Simulation summary

compound  method  remark  result
Cd(0001) bonded to rock salt-type HfC(001)  r2SCAN+rVV10  -  work of separation 1.55 J/m²; work of adhesion (at most twice the metal's surface energy) 0.92 J/m²; contact angle 0 degrees; spacing 2.92 Å
crystalline NbRu on amorphous HfO2 with 2 O/nm² between them  r2SCAN with HSE06 band edges  a learned potential made the glass; doubtful  hole barrier 3.707 eV
LaCu2(10-11)/NaInS2(10-14) stack  r2SCAN+rVV10  this method failed a lab check: work of separation  work of separation 1.40 J/m²
cubic C(111)/TiC(100) stack  r2SCAN+rVV10  an idealized interface; this method failed its lab check  inverse interface capacitance with frozen ions -3.1 m²/F; added equivalent oxide thickness with frozen ions -1.1 Å
LiC(011)/MnSe(100) stack  r2SCAN+rVV10  -  work of separation 0.59 J/m²; shortest distance across 2.28 Å; interface dipole -2.03 eV
film of TiB2(10-11) on CdCN2(01-12)  r2SCAN+rVV10 with HSE06 band edges  this method failed a lab check: a barrier's change between two metals on one substrate  electron barrier 1.72 eV; hole barrier 1.88 eV
GaP(110)/CuAlS2(110) interface, lattice match 3  r2SCAN+rVV10 with HSE06 band edges  this method missed its lab check  valence offset (film less substrate) 0.66 eV; conduction offset (film less substrate) -0.26 eV
crystalline Ni electrode on a-HfO2  r2SCAN  a learned potential made the glass  work function of the parted electrode 4.803 eV; unrelaxed work of separation 1.398 J/m²
CdZnTe2(112) [zincblende (110)]/RbI(110) interface  r2SCAN+rVV10 with HSE06 band edges  -  valence offset (film less substrate) 1.26 eV; conduction offset (film less substrate) -1.82 eV
P6/mmm LaZn5(10-10) on Pm-3m CsPbBr3(100)  r2SCAN+rVV10  -  shortest distance across 2.70 Å; interface dipole -1.05 eV
δ-NbN(100)/YN(100) stack  r2SCAN+rVV10  -  shortest distance across 2.38 Å; interface dipole 0.61 eV
CuZn(110) bonded to Sr-ended cubic perovskite-type SrVO3(001)  r2SCAN+rVV10  -  work of separation 0.99 J/m²; work of adhesion (at most twice the metal's surface energy) 0.99 J/m²; contact angle 113 degrees